Calculated properties

o-HfO₂ [Pca2₁, #29], complex of lanthanum on the hafnium site and silicon on the hafnium site (La_Hf–Si_Hf)
functional: PBE0
remark: the host may rearrange around La_Hf–Si_Hf(+2); the host may rearrange around La_Hf(+1)
pairing energy (positive if bound) for La_Hf⁺¹ + Si_Hf⁺¹ -> (La_Hf-Si_Hf)⁺²: 0.51 eV